First-principles data

wurtzite GaN [P63mc], Ca on Ga's site next to Li on Ga's site, charge -2, spin 1/2, about Cs symmetry, nucleus: Ga with 4 N at 1.94 to 1.96 Å, 3.35 Å from the atom with the most spin; DD-PBE0 on HSE06 geometries (remark: the isotropic part lacks core polarization); isotropic ⁶⁹Ga hyperfine coupling a -6.20 MHz; axial ⁶⁹Ga hyperfine coupling b (A∥ = a + 2b) 0.48 MHz
beta-Ga2O3 [C2/m], Ca on Ga's site next to Li on Ga's site, charge -2, spin 1/2, on the Ga site with 4 O at a mean 1.84 Å and the Ga site with 6 O at a mean 2.00 Å, about C1 symmetry, nucleus: Ga with 6 O at 1.84 to 2.12 Å, 4.14 Å from the atom with the most spin; DD-PBE0 on HSE06 geometries (remark: the isotropic part lacks core polarization); isotropic ⁶⁹Ga hyperfine coupling a -6.31 MHz; axial ⁶⁹Ga hyperfine coupling b (A∥ = a + 2b) 0.50 MHz